First-principles data

formula; symmetry; functional; result
Sr2Ir5Zn12; #166; r2SCAN; "⟨V_Bader⟩(Sr) 18.2 Å^3; ⟨V_Bader⟩(Ir) 19.4 Å^3; ⟨V_Bader⟩(Zn) 15.1 Å^3"
C19H11Br2NO; #2; r²SCAN+rVV10; "⟨V_Bader⟩(C) 10.3 Å^3; ⟨V_Bader⟩(H) 6.7 Å^3; ⟨V_Bader⟩(O) 18.1 Å^3; ⟨V_Bader⟩(N) 11.7 Å^3; ⟨V_Bader⟩(Br) 36.1 Å^3"
Ba3Ti2S7; Cmmm; r²SCAN+rVV10; "⟨V_Bader⟩(Ba) 26.3 Å^3; ⟨V_Bader⟩(Ti) 8.7 Å^3; ⟨V_Bader⟩(S) 26.8 Å^3"
SrAuZn2Sn; #44; r2SCAN; "⟨V_Bader⟩(Sr) 19.4 Å^3; ⟨V_Bader⟩(Au) 28.9 Å^3; ⟨V_Bader⟩(Zn) 18.8 Å^3; ⟨V_Bader⟩(Sn) 25.8 Å^3"